Simulation summary

| Compound | Space group | System | Functional | Remark | Result |
|---|---|---|---|---|---|
| ordered In0.125Al0.875N | Cm | point defect Re_Al, an ordered alloy, on the 4b site with 4 N neighbours at a mean 1.90 Å | DFT-HSE06 | spin-orbit coupling matters here, and is left out; less sure for a partly filled d or f shell; a charge may not be stable; the host's gap may be too narrow | E(+4/+3) - E_VBM 0.12 eV; E_CBM - E(+4/+3) 4.42 eV |
| disilicon dinitride oxide | Cmc21 | point defect Sb_Si, net spin 0 μB at charge -1 and 1 μB at charge -2 | DFT-HSE06 | one charge is never the lowest (negative U); the same atoms are lower as another defect | E(-1/-2) - E_VBM 5.81 eV; E_CBM - E(-1/-2) 0.78 eV |
| diamond cubic Si | Fd-3m | Pt on Si's site next to Se on Si's site, net spin 0 μB at charge +2 and 1 μB at charge +1 | DD-r²SCAN | - | E(+2/+1) - E_VBM 0.27 eV; E_CBM - E(+2/+1) 0.88 eV |
| 4H-carborundum | P63mc | V_Si-S_C pair, on the hexagonal site of C and the quasi-cubic site of Si, net spin 1 μB at charge -1 and 0 μB at charge -2 | DD-r²SCAN | - | E(-1/-2) - E_VBM 2.43 eV; E_CBM - E(-1/-2) 1.07 eV |
| rhombohedral LaAlO3 | R-3c | P on La's site | DFT-HSE06 | r2SCAN misplaces the host's 4f levels; the host's gap may be too narrow | E(+2/0) - E_VBM 2.39 eV; E_CBM - E(+2/0) 3.09 eV |
| Al7BN8 | Cm | Ba on Al's site, an ordered alloy, on the 4b site with 4 N neighbours at a mean 1.90 Å | r²SCAN with HSE06 band edges + a polaron self-interaction correction | a lower state may be missing; the host's gap may be too narrow; this method missed its lab check | acceptor ionization energy (0/-1) 1.81 eV; E_CBM - E(0/-1) 3.28 eV |
| monoclinic hafnium(IV) oxide | P21/c | H_i-W_Hf pair, net spin 1 μB at charge +2 and 2 μB at charge +1, in a metastable form at charge +1 | DFT-r2SCAN | the spin is unsure; the pair isn't bound at some charges; this method missed its lab check | E(+2/+1) - E_VBM 2.61 eV; E_CBM - E(+2/+1) 1.98 eV |
| W_i (intralayer) in free-standing monolayer 2H-MoS2 | - | - | dielectric-dependent range-separated hybrid r²SCAN | the same atoms are lower as another defect; such values missed their lab check | E(+1/0) - E_VBM 0.64 eV; donor ionization energy (+1/0) 2.11 eV; position of the +1/0 defect transition level relative to E_vac -6.01 eV |
| wurtzite aluminium nitride | - | point defect Al_N, net spin 2 μB at charge +2 and 3 μB at charge +1 | HISS | this method missed its lab check | E(+2/+1) - E_VBM 3.19 eV; E_CBM - E(+2/+1) 3.43 eV |
| YAG (yttrium aluminium garnet) | - | point defect Re_Y | DD-RSH-CAM | spin-orbit coupling matters here, and is left out; less sure for a partly filled d or f shell; the carriers may be the host's own; a charge may not be stable; the host's gap may be too wide | E(+4/+3) - E_VBM 0.53 eV; E_CBM - E(+4/+3) 7.55 eV |
| cubic zinc monosulfide | - | point defect Pt_i | r²SCAN with HSE06 band edges | a lower state may be missing; spin-orbit coupling matters here, and is left out; less sure for a partly filled d or f shell; the host's gap may be too narrow | E(+2/+1) - E_VBM 0.36 eV; E_CBM - E(+2/+1) 3.02 eV; E(+1/0) - E_VBM 0.86 eV; donor ionization energy (+1/0) 2.51 eV |
| vacancy of Mo beside O on Se's site in free-standing monolayer 2H-MoSe2 | - | - | rev-vdW-DF2 | such values missed their lab check | E(+1/0) - E_VBM 0.01 eV; donor ionization energy (+1/0) 1.49 eV; position of the +1/0 defect transition level relative to E_vac -5.53 eV; acceptor ionization energy (0/-1) 0.78 eV; E_CBM - E(0/-1) 0.71 eV; position of the 0/-1 defect transition level relative to E_vac -4.75 eV |
| rutile MgF2 | P42/mnm | Nb on Mg's site | DFT-HSE06 | less sure for a partly filled d or f shell; the host's gap may be too narrow | E(+3/+2) - E_VBM 2.04 eV; E_CBM - E(+3/+2) 7.42 eV; E(+2/+1) - E_VBM 4.15 eV; E_CBM - E(+2/+1) 5.32 eV; E(+1/0) - E_VBM 6.56 eV; donor ionization energy (+1/0) 2.90 eV |
| fluorite calcium difluoride | - | V_F-V_F pair, in its lowest form at each charge | DFT-r2SCAN | not checked against measurements | E(+1/0) - E_VBM 6.31 eV; shift per unit pressure of the (+1/0) defect level measured from the valence band edge, E_T − E_V 5 meV/GPa; pressure coefficient of the depth of the (+1/0) charge transition level below the conduction band edge 62 meV/GPa |
| ordered GeSe0.75S0.25 | P-1 | point defect Zn_i, an ordered alloy | DD-RSH-CAM | a lower state may be missing; this method missed its lab check | E(+2/0) - E_VBM 0.78 eV; E_CBM - E(+2/0) 0.64 eV |
| cubic scandium sesquioxide | - | Mg_Sc-F_O pair, in its lowest form at each charge | DD-r²SCAN | the pair may not be bound; not checked against measurements | E(0/-2) - E_VBM 6.24 eV; shift per unit pressure of the (0/-2) defect level measured from the valence band edge, E_T − E_V 17 meV/GPa; pressure coefficient of the depth of the (0/-2) charge transition level below the conduction band edge -9 meV/GPa |
| zinc-blende GaAs | F-43m | Ga on As's site next to a vacancy of As, net spin 1 μB at charge -2 and 0 μB at charge -3, in a metastable form at charge -2 | DFT-HSE06 | one charge is never the lowest (negative U); the same atoms are lower as another defect | E(-2/-3) - E_VBM 0.98 eV; E_CBM - E(-2/-3) 0.37 eV |
| zincblende Si0.5Ge0.5 | - | point defect Ag_Si, an ordered alloy, net spin 2 μB at charge +1 and 1 μB at charge 0 | DD-r²SCAN | the spin is unsure | E(+1/0) - E_VBM 0.16 eV; donor ionization energy (+1/0) 0.94 eV |
| wurtzite gallium mononitride | - | Sn_Ga-O_N pair, in its lowest form at each charge | DFT-HSE06 | the pair may not be bound; not checked against measurements | E(+2/0) - E_VBM 2.46 eV; shift per unit pressure of the (+2/0) defect level measured from the valence band edge, E_T − E_V 5 meV/GPa; pressure coefficient of the depth of the (+2/0) charge transition level below the conduction band edge 33 meV/GPa |
| rutile GeO2 | P42/mnm | interstitial Co | r²SCAN with HSE06 band edges | a lower state may be missing; less sure for a partly filled d or f shell; the host's gap may be too narrow | E(+2/+1) - E_VBM 2.88 eV; E_CBM - E(+2/+1) 0.87 eV |
| monoclinic zirconium(IV) oxide | - | point defect Tc_Zr, net spin 3 μB at charge 0 and 2 μB at charge -1 | DD-r²SCAN | - | acceptor ionization energy (0/-1) 4.36 eV; E_CBM - E(0/-1) 1.65 eV |
| anatase titanium(IV) oxide | - | point defect Co_Ti, net spin 3 μB at charge +2 and 2 μB at charge +1, in a metastable form at charge +2 | DFT-r2SCAN | the same atoms are lower as another defect; the host itself traps this carrier about as well; this method missed its lab check | E(+2/+1) - E_VBM 0.08 eV; E_CBM - E(+2/+1) 2.44 eV |
| ordered Ga0.875Al0.125As | F-43m | point defect Mn_Al, an ordered alloy | r²SCAN with HSE06 band edges | spin-orbit coupling matters here, and is left out; less sure for a partly filled d or f shell; this method missed its lab check | acceptor ionization energy (0/-1) 0.28 eV; E_CBM - E(0/-1) 1.21 eV |
| β-Ga2O3 | C2/m | Pb on Ga's site, on the Ga site with 6 O neighbours at a mean 2.00 Å, net spin 0 μB at charge +1 and 1 μB at charge 0 | HISS | one charge is never the lowest (negative U); this method missed its lab check | E(+1/0) - E_VBM 4.18 eV; donor ionization energy (+1/0) 1.21 eV |